{"formula": "HCOO(ads) → CO2(ads) + H(ads) on the Rh(111) surface", "xc": "rev-vdW-DF2", "C-H separation at the saddle point for the dissociating bond [angstrom]": 1.42, "magnitude of the imaginary frequency at the transition state in the rigid-slab approximation [cm^-1]": 518, "q_ads(TS), net Bader charge [e]": -0.63, "zero-point vibrational energy correction to the forward reaction barrier [eV]": -0.17}
{"formula": "reaction Ru(EtCp)(dmpd)* + O* → Ru(cyclo[C(CHCH3)CHCHCHCH])(dmpd)* + OH* on Ru(10-11)", "case": "dmpd: 2,4-dimethylpentadienyl", "xc": "rev-vdW-DF2", "C-H separation at the saddle point for the dissociating bond [angstrom]": 1.59, "H-O separation at the saddle point for the nascent bond [angstrom]": 1.09, "magnitude of the imaginary frequency at the transition state in the rigid-slab approximation [cm^-1]": 580, "q_ads(TS), net Bader charge [e]": -0.82, "zero-point vibrational energy correction to the forward reaction barrier [eV]": -0.13}
{"formula": "surface reaction cyclo[CH2CH2CH2CH2CH2CH](ads) → cyclo[CH2CH2CH2CH2CHCH](ads) + H(ads) on Mo(321)", "xc": "rev-vdW-DF2", "C-H separation at the saddle point for the dissociating bond [angstrom]": 1.53, "magnitude of the imaginary frequency at the transition state in the rigid-slab approximation [cm^-1]": 798, "q_ads(TS), net Bader charge [e]": -0.59, "zero-point vibrational energy correction to the forward reaction barrier [eV]": -0.14}
{"formula": "CH3CHCHC(CH3)O(ads) → CH3CCHC(CH3)O(ads) + H(ads) on NiAl(110) with mixed Al/Ni termination", "xc": "rev-vdW-DF2", "C-H separation at the saddle point for the dissociating bond [angstrom]": 1.92, "magnitude of the imaginary frequency at the transition state in the rigid-slab approximation [cm^-1]": 601, "q_ads(TS), net Bader charge [e]": -1.57, "zero-point vibrational energy correction to the forward reaction barrier [eV]": -0.16}
{"formula": "elementary step CH2C(O)CCO* + O* → CHC(O)CCO* + OH* on Ir(211)", "xc": "rev-vdW-DF2", "C-H separation at the saddle point for the dissociating bond [angstrom]": 1.51, "H-O separation at the saddle point for the nascent bond [angstrom]": 1.19, "magnitude of the imaginary frequency at the transition state in the rigid-slab approximation [cm^-1]": 1441, "q_ads(TS), net Bader charge [e]": -1.53, "zero-point vibrational energy correction to the forward reaction barrier [eV]": -0.15}
{"formula": "CH3CCH(ads) → CH3CC(ads) + H(ads) on the Co(0001) surface", "xc": "rev-vdW-DF2", "C-H separation at the saddle point for the dissociating bond [angstrom]": 1.68, "magnitude of the imaginary frequency at the transition state in the rigid-slab approximation [cm^-1]": 810, "q_ads(TS), net Bader charge [e]": -0.73, "zero-point vibrational energy correction to the forward reaction barrier [eV]": -0.14}
{"formula": "reaction Co(tmeda)* → Co(CH3N(CH3)CH2CHN(CH3)CH3)* + H* on Si-terminated CoSi2(111)", "case": "tmeda: tetramethylethylenediamine", "xc": "rev-vdW-DF2", "remark": "the barrier may be too low, as DFT didn't follow the whole path", "C-H separation at the saddle point for the dissociating bond [angstrom]": 1.43, "magnitude of the imaginary frequency at the transition state in the rigid-slab approximation [cm^-1]": 765, "q_ads(TS), net Bader charge [e]": 0.21, "zero-point vibrational energy correction to the forward reaction barrier [eV]": -0.16}
{"formula": "reaction CH* → C* + H* on Si-terminated NbSi2(10-12)", "xc": "rev-vdW-DF2", "C-H separation at the saddle point for the dissociating bond [angstrom]": 1.64, "magnitude of the imaginary frequency at the transition state in the rigid-slab approximation [cm^-1]": 1146, "q_ads(TS), net Bader charge [e]": -1.72, "zero-point vibrational energy correction to the forward reaction barrier [eV]": -0.15}
{"formula": "CH2C(ads) → CHC(ads) + H(ads) on Al-terminated RuAl(100)", "xc": "rev-vdW-DF2", "C-H separation at the saddle point for the dissociating bond [angstrom]": 1.82, "magnitude of the imaginary frequency at the transition state in the rigid-slab approximation [cm^-1]": 633, "q_ads(TS), net Bader charge [e]": -2.55, "zero-point vibrational energy correction to the forward reaction barrier [eV]": -0.14}
{"formula": "surface reaction Pt(CH2CHCH2)2* → Pt(CH2CHCH2)(CH2CHCH)* + H* on the Si-terminated PtSi(011) surface (axes b < a < c)", "xc": "rev-vdW-DF2", "remark": "the barrier may be too low, as DFT didn't follow the whole path", "C-H separation at the saddle point for the dissociating bond [angstrom]": 1.72, "magnitude of the imaginary frequency at the transition state in the rigid-slab approximation [cm^-1]": 309, "q_ads(TS), net Bader charge [e]": -1.43, "zero-point vibrational energy correction to the forward reaction barrier [eV]": -0.15}
{"formula": "CHOH* dissociation to COH* and H* on NiSi(010) with mixed Ni/Si termination (indexed with b < a < c)", "xc": "rev-vdW-DF2", "C-H separation at the saddle point for the dissociating bond [angstrom]": 1.74, "magnitude of the imaginary frequency at the transition state in the rigid-slab approximation [cm^-1]": 886, "q_ads(TS), net Bader charge [e]": -1.35, "zero-point vibrational energy correction to the forward reaction barrier [eV]": -0.16}
{"formula": "reaction (Cp)* → cyclo[CCHCHCHCH]* + H* on Ni-terminated δ-Ni2Si(100) (axes b < a < c)", "xc": "rev-vdW-DF2", "C-H separation at the saddle point for the dissociating bond [angstrom]": 1.82, "magnitude of the imaginary frequency at the transition state in the rigid-slab approximation [cm^-1]": 530, "q_ads(TS), net Bader charge [e]": -0.39, "zero-point vibrational energy correction to the forward reaction barrier [eV]": -0.09}